First-principles data

| Crystal | Case | Theory | Remark | Result |
|---|---|---|---|---|
| amorphous Ga-Zn oxide (Ga:Zn = 1:2) | O atom (bonded to 2 Ga and 1 Zn; 2.77 Å from the defect) at an O vacancy holding one H (charge +1; as H on metal; the missing O was bonded to 3 Ga; nearest metals Ga at 1.8 Å, Ga at 1.9 Å, Ga at 2.5 Å, Zn at 3.4 Å and Zn at 3.6 Å) | HSE06 on r²SCAN geometries | such values missed their lab check; a learned potential made the glass; includes a lasting rearrangement of the glass | nuclear quadrupole coupling constant C_Q of ¹⁷O 5.47 MHz |
| second intermediate species formed as HBr splits the gallium–arsenic bond of Ga(OH)2(H2O)-AsH2 (a cluster mimicking GaAs) in aqueous solution | 3 further explicit waters, etchant at 1 mol/L, its parts already together, a path on which the metal first binds the new group; at this point: with the bond whole and a new group other than water on the metal | ωB97M-V/SMD//B3LYP-D4 | - | Wiberg bond index of the Ga–As bond to the leaving group 0.43; intrinsic atomic orbital (IAO) charge of the departing arsenic 0.29 e |
| formation of Mo(PF3)* and N* from MoN(PF3)* on the Mo/N-terminated β-Mo2N(001) slab | - | harmonic transition-state theory on optB88-vdW//rev-vdW-DF2 | the same calculation in rev-vdW-DF2 missed its lab check on barriers | 300 °C reverse rate constant per site at unit coverages, log10(k/s⁻¹) 5.2 |
| La-substituted ZnO (P63mc, Zn-site dopant fraction 1.39%, dopant density 5.9×10²⁰ cm⁻³) | periodic array of neutral dopants, at the undoped r2SCAN lattice, no spin-orbit coupling | LAK on r²SCAN geometries | not checked against measurements | shift of the valence band maximum on doping, referenced to the host atomic cores -0.007 eV; Bloch spectral weight of the VB edge 95 %; La character of the VBM 0.0 %; host-core-aligned shift of the conduction band minimum (CBM) with doping 0.033 eV; Bloch character retained by the conduction band edge 97 %; La contribution to the conduction band minimum 0.5 % |
| monoclinic Ga2O3 | F_O–Be_Ga center, charge 0, at a 4-fold site of Ga and a 3-fold site of O, Cs symmetry | HSE06 at r²SCAN's lattice | - | ⟨d(Be–O)⟩ over 3 O neighbors of the defect Be 1.588 angstrom; ⟨d(F–Ga)⟩ over 2 Ga neighbors of the defect F 2.021 angstrom |
| cubic BN | point defect Fe_i, in the lowest form on its migration path | HSE06 | a rival form or path lies close; not checked against measurements | lowest principal elastic dipole moment at charge 0 (positive sign: defect expands the lattice) 25.8 eV; intermediate eigenvalue of the elastic dipole tensor in charge state 0 (positive for lattice expansion) 48.0 eV; elastic dipole tensor, max. principal value (q = 0, > 0 for expansion) 48.0 eV |
| Pca2₁ Hf0.5Zr0.5O2 with 3.12% Ba on cation sites, compensated by vacancies on 1.56% of O sites | (001) film at +2% biaxial strain, one quasi-random Zr16Hf15BaO63 cell, uniform polarization reversal with oxygen crossing the cation planes, through Pbcm | LDA | the same calculation in r2SCAN+rVV10 missed its lab check; real films switch at far lower fields | intrinsic switching field from the maximum slope of the energy path, forward 15.7 MV/cm; intrinsic Ec from the steepest slope of the path (backward) 15.8 MV/cm |
| surface Al(CH3)3 splitting into Al(CH3)2 and CH3, all adsorbed, on Al/Ni-terminated NiAl(110) precovered with 2.4 acac per nm² | 1.64 nm² cell, acac: acetylacetonate | RPBE//rev-vdW-DF2 | this method puts whole depositions too far uphill | reaction energy with each species adsorbed separately -0.68 eV |